optB86b-vdW predicts that InSbO4 in P21/c has a volume per atom of 12 A^3/atom.
r2SCAN predicts that As1 Ni1 P1 in Pbca, orthorhombic has a volume per atom of 15 A^3/atom.
r2SCAN gives TlCuIn2Se4 in R3m a volume per atom of 25 A^3/atom.
r2SCAN+rVV10 predicts that BiRhTe in P213 has a volume per atom of 23 A^3/atom.